{"compound": "Sr2Pd2In intermetallic", "space_group": "C2/c", "method": "r2SCAN", "formation energy per atom [eV per atom]": -0.71}
{"compound": "rubidium tin arsenide (RbSn3As3)", "space_group": "Pnma", "method": "r2SCAN+rVV10", "calculated Kane energy at the minimum direct band gap [eV]": 0.01}
{"compound": "Cl1 O4 S1 Sb1", "space_group": "P-1", "method": "r2SCAN+rVV10", "calculated density [g/cm^3]": 3.77, "cohesive energy [eV per atom]": 4.03}
{"compound": "lutetium iridium hydride (Lu2IrH2)", "space_group": "I4/mmm", "method": "r2SCAN, harmonic", "r2SCAN-calculated lowest optical vibrational frequency at Γ (minus sign for imaginary modes) [cm⁻¹]": 102, "ω_max(Γ) (r2SCAN, no LO-TO splitting) [cm⁻¹]": 1199, "lowest wavenumber of the cell-doubling phonons calculated with r2SCAN (negative if imaginary) [cm⁻¹]": 63, "frequency of the most unstable phonon mode from r2SCAN (negative, or 0 if all modes are stable) [cm⁻¹]": 0, "highest frequency in the r²SCAN phonon dispersion [cm⁻¹]": 1207, "⟨ωph⟩ (r2SCAN) [cm⁻¹]": 512}
{"compound": "lithium rhodium antimonide (LiRh2Sb)", "space_group": "Fm-3m", "method": "PBEsol, Reuss's bound at 300 K", "Reuss-averaged bulk modulus at 300 K (PBEsol) [GPa]": 162.4}
{"compound": "LaBr (lanthanum monobromide)", "space_group": "P6_3/mmc", "method": "r2SCAN+rVV10", "formation energy per atom [eV per atom]": -1.60}
{"compound": "LiTc3Pd2 intermetallic", "space_group": "P-6m2", "method": "PBEsol", "room-temperature resistivity [micro-ohm cm]": 24.6}
{"compound": "bismuth mercury telluride (Bi2HgTe3)", "space_group": "P-3m1", "method": "r2SCAN", "total magnetic moment per atom [μB/atom]": 0.00}
{"compound": "potassium strontium germanide (KSr3Ge4)", "space_group": "Pmm2", "method": "PBEsol", "total magnetic moment per atom [μB/atom]": 0.00}
{"compound": "CsGaS3", "space_group": "Cc", "method": "r2SCAN", "formation energy per atom [eV per atom]": -1.00}
{"compound": "Na1 P2 S6 Sb1", "space_group": "P2_1", "method": "r2SCAN+rVV10", "calculated density [g/cm^3]": 2.92, "energy relative to the most stable decomposition products [meV atom⁻¹]": 8, "cohesive energy [eV per atom]": 3.48}
{"compound": "aluminum rhodium oxide (AlRhO3)", "space_group": "P6_3/mmc", "method": "GW (G₀W₀@r2SCAN)", "calculated band gap [eV]": 3.54}
{"compound": "CaPtIn2 intermetallic", "space_group": "Cmcm", "method": "r2SCAN", "V/N [Å³ per atom]": 22.7}
{"compound": "barium molybdenum nitride (BaMoN2)", "space_group": "P4/nmm", "method": "r2SCAN", "solar absorptance of a flat surface [%]": 61, "T_vis (daylight, 200 nm thick film) [%]": 0.0, "ratio of the two largest principal plasma energies (smaller/larger)": 0.97, "power reflection coefficient at 555 nm [%]": 32, "localised surface plasmon Q factor (−ε1/ε2) for 555 nm light": 0.00, "ΔR between polarizations at 555 nm [points]": 10}
{"compound": "Sc2RhBi intermetallic", "space_group": "Fm-3m", "method": "r2SCAN", "total magnetic moment per atom [μB/atom]": 0.00}
{"compound": "Sb(SeO3)F", "space_group": "P21/m", "method": "HSE06", "calculated band gap [eV]": 4.82}
{"compound": "NaBF4 (sodium fluoborate)", "space_group": "Pmn2_1", "method": "r2SCAN", "remark": "without LO-TO splitting", "highest Γ-point phonon frequency [cm⁻¹]": 1091}
{"compound": "ZrBi", "space_group": "Cmcm", "method": "r2SCAN+rVV10", "formation energy per atom [eV per atom]": -0.51}
{"compound": "magnesium beryllium aluminum silicide (Mg3BeAl3Si2)", "space_group": "P-62m", "method": "r2SCAN", "calculated density [g/cm^3]": 2.42, "energy relative to the most stable decomposition products [meV atom⁻¹]": 73, "cohesive energy [eV per atom]": 3.26, "electronic density of states at the Fermi level N(EF) [per eV per atom]": 0.22}
{"compound": "rubidium chloride (RbCl3)", "space_group": "R-3m", "method": "r2SCAN+rVV10", "m*_DOS,e [m_0]": 4.47, "minimum directional electron effective mass [m_0]": 0.52, "electron effective mass in the heaviest direction [m_0]": 8.90, "splitting between the lowest and next conduction bands at the conduction band minimum [eV]": 4.26, "DOS effective mass md* for holes [m_0]": 12.62, "smallest principal effective mass of holes [m_0]": 2.48}
{"compound": "HBO2 (metaboric acid)", "space_group": "Pmn2_1", "method": "r2SCAN", "total magnetic moment per atom [μB/atom]": 0.00}
{"compound": "ZnAl intermetallic", "space_group": "R-3m", "method": "r2SCAN", "average interband ε2 from 800 to 2500 nm": 120.4, "spectrally averaged (700–1350 nm) volume-normalised absorption of a small nanosphere in water [μm² per μm³]": 0.9, "spectrally averaged (400–700 nm) volume-normalised absorption of a small nanosphere in water [μm² per μm³]": 3.4}
{"compound": "rhodium palladium hydride (Rh2PdH2)", "space_group": "I-4m2", "method": "r2SCAN", "highest magnetic moment on any atom [μ_B]": 0.62, "saturation magnetisation μ_0M_s [T]": 0.38, "modulus of the electron spin polarization P(EF) [%]": 29, "energy gain of the FM state over the most stable alternative spin configuration [meV per magnetic atom]": 18.2}
{"compound": "Mo5Re3", "space_group": "P-4m2", "method": "r2SCAN", "formation energy per atom [eV per atom]": 0.01}